Relaxed structures from a DFT study of the reaction Al(CH3)2* → AlCH3* + CH3(g) (desorption of a radical) at a surface As atom on otherwise clean GaAs(110)

They can include metastable forms and reference structures, such as a clean host or a free molecule. Learned potentials proposed many of the starting structures, and made any amorphous part.

A slab (AlAs30C3Ga30H21), relaxed in r2SCAN+rVV10 with the first 24 atoms held:
85
Lattice="11.9806 0 0 0 11.2954 0 0 0 27.5" pbc="T T F"
H 0 0.529 6.033
H 3.994 0.529 6.033
H 7.987 0.529 6.033
H 1.997 3.73 6
H 5.99 3.73 6
H 9.984 3.73 6
H 0 6.176 6.033
H 3.994 6.176 6.033
H 7.987 6.176 6.033
H 1.997 9.378 6
H 5.99 9.378 6
H 9.984 9.378 6
As 0 1.412 7.282
As 3.994 1.412 7.282
As 7.987 1.412 7.282
Ga 1.997 2.824 7.282
Ga 5.99 2.824 7.282
Ga 9.984 2.824 7.282
As 0 7.06 7.282
As 3.994 7.06 7.282
As 7.987 7.06 7.282
Ga 1.997 8.472 7.282
Ga 5.99 8.472 7.282
Ga 9.984 8.472 7.282
Ga 4.003 5.571 9.243
Ga 7.981 5.57 9.239
Ga 11.978 5.571 9.238
Ga 0 11.221 9.243
Ga 3.994 11.216 9.23
Ga 7.986 11.224 9.244
As 1.998 4.166 9.291
As 5.991 4.152 9.305
As 9.982 4.161 9.291
As 1.996 9.806 9.293
As 5.992 9.807 9.293
As 9.983 9.809 9.292
As 4 1.344 11.227
Ga 1.995 8.363 11.247
As 7.985 1.325 11.262
As 11.976 1.325 11.264
Ga 1.99 2.747 11.262
Ga 9.977 2.748 11.266
Ga 6.005 2.761 11.306
As 3.997 6.949 11.278
As 7.99 6.955 11.266
As 11.975 6.952 11.265
Ga 5.995 8.373 11.252
Ga 9.982 8.382 11.256
As 1.989 9.82 13.225
As 6.015 9.826 13.234
As 9.966 9.83 13.237
Ga 4.005 11.211 13.209
As 5.999 4.108 13.331
As 2.009 4.178 13.269
As 9.971 4.173 13.267
Ga 7.951 5.581 13.329
Ga 11.973 5.583 13.332
Ga 11.967 11.233 13.311
Ga 7.986 11.294 13.344
Ga 4.048 5.578 13.353
Ga 1.872 2.342 14.818
Ga 9.94 2.335 14.833
Ga 1.983 8.002 14.806
Ga 6.005 8.01 14.823
Ga 9.983 8.006 14.804
As 4.027 1.315 15.242
Ga 6.147 2.734 15.382
As 7.995 1.127 15.498
As 11.924 1.124 15.493
As 3.991 6.843 15.488
As 7.995 6.816 15.479
As 11.975 6.809 15.477
H 1.384 9.971 16.625
H 6.433 10.023 16.655
Al 3.904 10.656 16.695
H 5.013 4.334 17.047
C 5.932 3.746 17.057
H 6.776 4.423 17.197
C 2.201 9.973 17.352
C 5.613 10.015 17.381
H 2.303 8.973 17.782
H 5.537 9.019 17.825
H 5.901 3.044 17.893
H 1.85 10.635 18.154
H 5.947 10.698 18.173

A slab (AlAs30C3Ga30H21), relaxed in r2SCAN+rVV10 with the first 24 atoms held:
85
Lattice="11.9806 0 0 0 11.2954 0 0 0 27.5" pbc="T T F"
H 0 0.529 6.033
H 3.994 0.529 6.033
H 7.987 0.529 6.033
H 1.997 3.73 6
H 5.99 3.73 6
H 9.984 3.73 6
H 0 6.176 6.033
H 3.994 6.176 6.033
H 7.987 6.176 6.033
H 1.997 9.378 6
H 5.99 9.378 6
H 9.984 9.378 6
As 0 1.412 7.282
As 3.994 1.412 7.282
As 7.987 1.412 7.282
Ga 1.997 2.824 7.282
Ga 5.99 2.824 7.282
Ga 9.984 2.824 7.282
As 0 7.06 7.282
As 3.994 7.06 7.282
As 7.987 7.06 7.282
Ga 1.997 8.472 7.282
Ga 5.99 8.472 7.282
Ga 9.984 8.472 7.282
Ga 4.002 5.571 9.243
Ga 7.981 5.57 9.239
Ga 11.977 5.57 9.238
Ga -0.001 11.22 9.243
Ga 3.995 11.216 9.23
Ga 7.986 11.224 9.244
As 1.998 4.166 9.291
As 5.991 4.152 9.305
As 9.982 4.162 9.291
As 1.996 9.806 9.293
As 5.991 9.806 9.293
As 9.983 9.809 9.292
As 3.999 1.344 11.227
Ga 1.995 8.363 11.248
As 7.985 1.324 11.263
As 11.976 1.325 11.264
Ga 1.99 2.746 11.262
Ga 9.977 2.747 11.266
Ga 6.004 2.761 11.306
As 3.996 6.948 11.279
As 7.989 6.954 11.267
As 11.975 6.953 11.266
Ga 5.995 8.372 11.253
Ga 9.982 8.381 11.256
As 1.99 9.82 13.224
As 6.014 9.826 13.235
As 9.965 9.83 13.237
Ga 4.005 11.211 13.21
As 5.999 4.108 13.331
As 2.008 4.178 13.269
As 9.971 4.172 13.269
Ga 7.95 5.579 13.33
Ga 11.972 5.583 13.332
Ga 11.968 11.232 13.31
Ga 7.986 11.293 13.345
Ga 4.047 5.578 13.353
Ga 1.873 2.341 14.818
Ga 9.941 2.334 14.834
Ga 1.983 8.002 14.808
Ga 6.004 8.011 14.825
Ga 9.983 8.006 14.804
As 4.027 1.314 15.245
Ga 6.146 2.733 15.382
As 7.995 1.127 15.499
As 11.926 1.122 15.493
As 3.99 6.843 15.489
As 7.996 6.816 15.479
As 11.975 6.809 15.478
H 1.381 9.946 16.616
H 6.431 10.052 16.662
Al 3.897 10.656 16.696
C 5.93 3.749 17.055
H 5.001 4.319 17.053
H 6.763 4.443 17.183
C 2.191 9.977 17.35
C 5.603 10 17.376
H 2.296 8.99 17.81
H 5.529 8.983 17.77
H 5.922 3.051 17.895
H 1.825 10.66 18.128
H 5.918 10.644 18.208

A slab (AlAs30C2Ga30H18, net moment 1 μB), relaxed in r2SCAN+rVV10 with the first 24 atoms held:
81
Lattice="11.9806 0 0 0 11.2954 0 0 0 27.5" pbc="T T F"
H 0 0.529 6.033
H 3.994 0.529 6.033
H 7.987 0.529 6.033
H 1.997 3.73 6
H 5.99 3.73 6
H 9.984 3.73 6
H 0 6.176 6.033
H 3.994 6.176 6.033
H 7.987 6.176 6.033
H 1.997 9.378 6
H 5.99 9.378 6
H 9.984 9.378 6
As 0 1.412 7.282
As 3.994 1.412 7.282
As 7.987 1.412 7.282
Ga 1.997 2.824 7.282
Ga 5.99 2.824 7.282
Ga 9.984 2.824 7.282
As 0 7.06 7.282
As 3.994 7.06 7.282
As 7.987 7.06 7.282
Ga 1.997 8.472 7.282
Ga 5.99 8.472 7.282
Ga 9.984 8.472 7.282
Ga 4.012 5.567 9.235
Ga 7.986 5.574 9.243
Ga 11.965 5.572 9.236
Ga 3.998 11.211 9.228
Ga 7.985 11.229 9.245
Ga 11.975 11.212 9.235
As 5.997 4.149 9.31
As 1.996 4.18 9.272
As 9.978 4.156 9.299
As 1.997 9.797 9.315
As 5.998 9.806 9.292
As 9.974 9.808 9.292
As 3.998 1.346 11.215
As 11.973 1.35 11.225
Ga 1.996 2.755 11.226
As 7.987 1.32 11.267
Ga 6.01 2.752 11.314
Ga 9.961 2.757 11.296
As 4.032 6.946 11.269
As 7.987 6.932 11.29
As 11.945 6.957 11.268
Ga 2.003 8.307 11.251
Ga 6.013 8.386 11.261
Ga 9.96 8.393 11.266
As 1.994 4.294 13.149
As 6.018 9.838 13.243
Ga 4.019 11.236 13.21
Ga 11.956 11.248 13.231
Ga 7.98 5.514 13.348
Ga 4.095 5.566 13.328
Ga 11.879 5.572 13.319
As 1.991 9.821 13.271
As 9.958 9.846 13.25
Ga 7.988 0.037 13.372
As 6 4.042 13.374
As 9.967 4.059 13.351
Ga 1.999 2.499 14.668
Ga 1.986 7.917 14.81
Ga 6.001 8.003 14.801
Ga 9.969 8.004 14.8
As 3.935 1.234 15.305
As 0.093 1.219 15.359
Ga 9.805 2.634 15.446
Ga 6.157 2.666 15.471
As 4.012 6.8 15.465
As 7.986 6.808 15.47
As 11.947 6.784 15.468
As 7.947 1.021 15.569
Al 2.034 11.06 15.892
H 4.889 4.254 17.044
C 5.841 3.727 17.093
H 6.641 4.461 17.208
H 1.215 9.08 17.391
H 2.99 9.188 17.418
C 2.065 9.764 17.35
H 5.844 3.06 17.957
H 2.008 10.389 18.252

A slab (AlAs30C2Ga30H18, net moment 1 μB), relaxed in r2SCAN+rVV10 with the first 24 atoms held:
81
Lattice="11.9806 0 0 0 11.2954 0 0 0 27.5" pbc="T T F"
H 0 0.529 6.033
H 3.994 0.529 6.033
H 7.987 0.529 6.033
H 1.997 3.73 6
H 5.99 3.73 6
H 9.984 3.73 6
H 0 6.176 6.033
H 3.994 6.176 6.033
H 7.987 6.176 6.033
H 1.997 9.378 6
H 5.99 9.378 6
H 9.984 9.378 6
As 0 1.412 7.282
As 3.994 1.412 7.282
As 7.987 1.412 7.282
Ga 1.997 2.824 7.282
Ga 5.99 2.824 7.282
Ga 9.984 2.824 7.282
As 0 7.06 7.282
As 3.994 7.06 7.282
As 7.987 7.06 7.282
Ga 1.997 8.472 7.282
Ga 5.99 8.472 7.282
Ga 9.984 8.472 7.282
Ga 3.997 5.565 9.238
Ga 7.99 5.566 9.238
Ga 11.977 5.574 9.24
Ga 3.991 11.209 9.214
Ga 7.99 11.224 9.245
As 1.99 4.168 9.294
As 5.994 4.161 9.298
As 9.987 4.16 9.295
As 1.99 9.802 9.302
As 5.993 9.806 9.287
As 9.986 9.801 9.299
Ga 11.976 11.227 9.251
As 3.989 1.382 11.171
Ga 6.011 8.331 11.219
As 7.983 1.344 11.252
As 11.966 1.338 11.277
Ga 1.977 2.767 11.279
Ga 6.004 2.785 11.306
Ga 9.967 2.77 11.291
As 0.001 6.923 11.29
As 3.996 6.938 11.274
As 8.004 6.931 11.278
Ga 1.991 8.348 11.257
Ga 9.991 8.366 11.265
As 6.026 9.831 13.133
Ga 4.04 11.226 13.1
As 2.006 9.824 13.227
As 9.964 9.83 13.227
Ga 7.985 0 13.312
As 2.032 4.137 13.336
As 9.941 4.169 13.324
Ga 11.974 11.222 13.307
As 5.99 4.111 13.353
Ga 11.971 5.54 13.368
Ga 4.051 5.603 13.364
Ga 7.915 5.623 13.393
Ga 1.91 7.983 14.799
Ga 9.911 8.028 14.82
Ga 1.939 2.236 14.858
Ga 9.965 2.294 14.864
Ga 5.919 8.327 15.036
As 4.112 1.151 15.224
Ga 6.154 2.687 15.379
As 7.997 1.082 15.491
As 11.951 1.061 15.515
As 11.908 6.818 15.486
As 3.945 6.886 15.492
As 7.879 6.933 15.512
Al 4.238 10.156 16.201
C 5.866 3.717 17.031
H 4.913 4.247 16.994
H 6.664 4.451 17.159
H 1.982 9.684 17.314
C 3.018 9.743 17.667
H 5.866 3.039 17.887
H 3.256 8.808 18.177
H 3.054 10.565 18.389
